Computed values

## surface reaction cyclo[CCHCHCHCH](a) → CHCHCHCHC(a) on the Mo(321) facet
rev-vdW-DF2 results
remark: this method missed its lab check; the barrier may be far too high, as the path may not begin at the reactant's lowest pose
barrier height from the adsorbed reactant to the transition state: 1.06 eV

## wurtzite GaN in which Mg replaces 12.5% of the cations and 4.17% of the N sites are left vacant for charge compensation, relaxed lattice parameters and positions (zero stress), one Ga42Mg6N46 SQS, no configurational averaging
DFT-LDA results
remark: not checked against measurements
unit-cell dimension a: 3.185 Å
c: 5.170 Å

## gas-phase reaction Li(dmamp) → Li + dmamp, dmamp: 1-dimethylamino-2-methyl-2-propoxo
a collision-limit estimate on CCSD(T)//PBE0-D3(BJ) results
remark: not checked against measurements; the program warned about an electronic state
log10 k_∞ (s⁻¹), upper bound, 200 °C: -30.0
log10 k_∞ (s⁻¹), upper bound, 300 °C: -21.7
log10 k_∞ (s⁻¹), upper bound, 400 °C: -16.0

## zinc-blende InAs (space group F-43m), Ge on In's site, charge +1
HSE06 hybrid DFT results
Ge–As interatomic distance (4 closest As neighbours): 2.49 Å
Ge–As bond-stretching force constant (4 nearest As neighbours): 5.2 eV/Å²

## Si2 Zr1 (space group Cmcm), off-center Cl on the Zr site
r2SCAN meta-GGA results
remark: not checked against measurements
relative formation energy of Cl (most stable site = 0) under extreme Zr-rich conditions, at which a native defect forms at no energy cost: 4.74 eV
relative formation energy of Cl (most stable site = 0) under extreme Si-rich conditions, at which a native defect forms at no energy cost: 0.04 eV
relative formation energy of Cl (most stable site = 0) at chemical potentials midway between the two limits: 2.39 eV

## dissociation of WOBr3 into WBr3 and O in the gas phase
PBE0-D3(BJ)//ωB97X-D3(BJ) results
remark: not checked against measurements
BDE(0 K): 6.88 eV

## the gas-phase reaction Ta(NtBu)Br3 → Ta(NtBu)Br2 + Br
ωB97M(2)//PBE0-D3(BJ) results
bond dissociation energy at 298 K (as an enthalpy): 414.2 kJ/mol

## Si nitride Si-N bond cleavage by OH⁻ (SiH(OH)2-NHSiH3 cluster, aqueous phase), explicit solvation by 3 further H2O, 1 mol dm⁻³ etchant, by an associative mechanism
ωB97M-V/SMD//B3LYP-D4 results
remark: this method missed its lab check
relative electronic energy of the product complex (separated reactants set to zero): -108.6 kJ/mol

## C2H6(a) → C2H5(a) + H(a) on the Si-terminated (10-12) face of NbSi2
rev-vdW-DF2 results
remark: this method missed its lab check
barrier height from the adsorbed reactant to the transition state: 1.09 eV
transition-state energy referenced to the vapour-phase reactant: 0.86 eV

## CO2 on a-Si3N4 with 4.3 NH2 and 4.3 NH per nm², coverage 0.86 per nm², reacted: CH2NO2 (with NH2 from the surface, on Si)
rev-vdW-DF2//r2SCAN+rVV10 results
remark: not checked against measurements; one small patch, and a learned potential made the glass; the surface is metastable, as it has a lower form; other products may be lower
adsorption energy of the reacted state relative to the gas-phase molecule (negative if exothermic): -0.65 eV

## bare Si(100), with buckled dimers (p(2×2)), F atom (bonded to Ta; F-Ta 1.83 Å) of intact adsorbed TaF5, coverage 0.85 per nm²
r2SCAN+rVV10 results
remark: partly dissociated, with a bond stretched by over 18%
perpendicular height above the outermost heavy atom of the adsorbate-free substrate: 3.2 Å

## Br adatom on W(110)
detailed balance with unit sticking on optB88-vdW//rev-vdW-DF2 results
remark: the same calculation in rev-vdW-DF2 missed its lab check on binding energies
log10 of the desorption rate constant in s⁻¹ at 200 °C: -26.1
log10 of the desorption rate constant in s⁻¹ at 300 °C: -19.1
log10 of the desorption rate constant in s⁻¹ at 400 °C: -14.1